DFT results

When zirconium on the scandium site (Zr_Sc) in CaMgScIn [No. 216] (site fraction 1/8) is calculated with DFT-HSE06, the ΔE_sub is 0.9 eV.